Calculated properties

With DFT-PBEsol, we obtain for the strontium nickel copper antimonide Sr2NiCuSb2 (P-6m2) a Poisson's ratio (Voigt–Reuss–Hill average) of 0.267, a longitudinal sound speed in the polycrystalline material of 4.114 km/s, a transverse elastic wave velocity in the polycrystal of 2.318 km/s and a Debye temperature (elastic) of 263.0 K.
Calculations on CuSbS (Pmn21) with DFT-HSE06 yield a formation enthalpy of -0.11 eV per atom.